Simulation summary

HSE06 gives the (100) face of K2NiZr2F12·6H2O in P2_1/c (F-terminated, with H beneath, from the bulk band edges) a valence band maximum below the vacuum level of 7.89 eV.